Simulation summary

We ran r2SCAN with spin–orbit coupling on PdSO4 in C2/c (remark: The undoped crystal's own electrons and holes change the coefficient by 10 μV/K or more up to 10¹⁸ per cm³ at 900 K, and the second set's often at heavier doping and lower temperature too. Those values hang on the gap, and on giving electrons and holes the same relaxation time. r2SCAN usually makes a gap too narrow. HSE06 gives these bands a gap of 3.15 eV; The holes are so heavy that they may hop rather than move in bands, which the calculation assumes) and found that its intrinsic Seebeck coefficient along the direction of highest electrical conductivity at 900 K is -136 uV/K, its undoped Seebeck coefficient along the second-best conducting direction at 900 K is -297 uV/K and its Seebeck coefficient S of the undoped material at 900 K along the principal axis of lowest conductivity is -583 uV/K.
We ran HSE06 with spin–orbit coupling on RhSi (rhodium monosilicide) in P21/c and found that its Seebeck coefficient S of the undoped material at room temperature along the principal axis of lowest conductivity is 35 uV/K, its Seebeck coefficient S of the undoped material at 600 K along the principal axis of lowest conductivity is 53 uV/K and its Seebeck coefficient S of the undoped material at 900 K along the principal axis of lowest conductivity is 50 uV/K.
When wurtzite indium monoantimonide is calculated with r2SCAN with spin–orbit coupling (remark: The undoped crystal's own electrons and holes change the coefficient by 10 μV/K or more up to 10¹⁹ per cm³ at 300 K, up to 10¹⁹ at 600 K and up to 10¹⁹ at 900 K, and the second set's often at heavier doping and lower temperature too. Those values, of which some even have their sign reversed, hang on the gap, and on giving electrons and holes the same relaxation time. r2SCAN can close a real gap. HSE06 gives these bands a gap of 0.12 eV), the Seebeck coefficient S of the undoped material at room temperature is -78 uV/K, the Seebeck coefficient S of the undoped material at 600 K is -82 uV/K and the Seebeck coefficient S of the undoped material at 900 K is -101 uV/K.
We ran HSE06 with spin–orbit coupling on SrPt4As6 in C2/c and found that its Seebeck coefficient S of the undoped material at room temperature is -144 uV/K, its Seebeck coefficient S of the undoped material at 600 K is -69 uV/K and its Seebeck coefficient S of the undoped material at 900 K is -70 uV/K.
We ran r2SCAN with spin–orbit coupling on SrSc2S4 in Pnma and found that its undoped a-axis Seebeck coefficient at 900 K is 458 uV/K, its intrinsic Seebeck coefficient along the b axis at 900 K is -633 uV/K and its undoped c-axis Seebeck coefficient at 900 K is -190 uV/K.
When Ge2AsS2 in C2/m is calculated with HSE06 with spin–orbit coupling, the intrinsic Seebeck coefficient along the direction of highest electrical conductivity at room temperature is 6 uV/K, the intrinsic Seebeck coefficient along the direction of highest electrical conductivity at 600 K is 11 uV/K, the intrinsic Seebeck coefficient along the direction of highest electrical conductivity at 900 K is 16 uV/K, the undoped Seebeck coefficient along the second-best conducting direction at room temperature is 4 uV/K, the undoped Seebeck coefficient along the second-best conducting direction at 600 K is 7 uV/K and the undoped Seebeck coefficient along the second-best conducting direction at 900 K is 10 uV/K.
We ran r2SCAN with spin–orbit coupling on Ag2MgGeTe4 in I-42m (remark: The undoped crystal's own electrons and holes change the coefficient by 10 μV/K or more up to 10¹⁸ per cm³ at 300 K, up to 10¹⁹ at 600 K and up to 10²⁰ at 900 K, and the second set's often at heavier doping and lower temperature too. Those values, of which some even have their sign reversed, hang on the gap, and on giving electrons and holes the same relaxation time. r2SCAN usually makes a gap too narrow. HSE06 gives these bands a gap of 0.60 eV) and found that its Seebeck coefficient S of the undoped material at room temperature is -235 uV/K, its Seebeck coefficient S of the undoped material at 600 K is -103 uV/K and its Seebeck coefficient S of the undoped material at 900 K is -36 uV/K.
We ran HSE06 with spin–orbit coupling on CaMgGe in P-62m and found that its undoped a-axis Seebeck coefficient at room temperature is -242 uV/K, its undoped a-axis Seebeck coefficient at 600 K is -72 uV/K, its undoped a-axis Seebeck coefficient at 900 K is -54 uV/K, its undoped c-axis Seebeck coefficient at room temperature is -129 uV/K, its undoped c-axis Seebeck coefficient at 600 K is -141 uV/K and its undoped c-axis Seebeck coefficient at 900 K is -146 uV/K.
When cubic iron diselenide is calculated with r2SCAN with spin–orbit coupling (remark: The undoped crystal's own electrons and holes change the coefficient by 10 μV/K or more up to 10¹⁸ per cm³ at 300 K, up to 10²⁰ at 600 K and up to 10²¹ at 900 K, and the second set's often at heavier doping and lower temperature too. Those values, of which some even have their sign reversed, hang on the gap, and on giving electrons and holes the same relaxation time. r2SCAN usually makes a gap too narrow. HSE06 gives these bands a gap of 1.55 eV; The holes are so heavy that they may hop rather than move in bands, which the calculation assumes), the Seebeck coefficient S of the undoped material at room temperature is -635 uV/K, the Seebeck coefficient S of the undoped material at 600 K is -300 uV/K and the Seebeck coefficient S of the undoped material at 900 K is -203 uV/K.
When Ir4Si5 in P21/m is calculated with HSE06 with spin–orbit coupling, the intrinsic Seebeck coefficient along the direction of highest electrical conductivity at room temperature is 0 uV/K, the intrinsic Seebeck coefficient along the direction of highest electrical conductivity at 600 K is 0 uV/K, the intrinsic Seebeck coefficient along the direction of highest electrical conductivity at 900 K is 1 uV/K, the undoped Seebeck coefficient along the second-best conducting direction at room temperature is -4 uV/K, the undoped Seebeck coefficient along the second-best conducting direction at 600 K is -7 uV/K and the undoped Seebeck coefficient along the second-best conducting direction at 900 K is -10 uV/K.
We ran HSE06 with spin–orbit coupling on Sr2ZnZrS5 in Cmc21 and found that its Seebeck coefficient S of the undoped material at 900 K is -451 uV/K.
We ran HSE06 with spin–orbit coupling on SrSnS2 in P21/c and found that its Seebeck coefficient S of the undoped material at 900 K is -41 uV/K.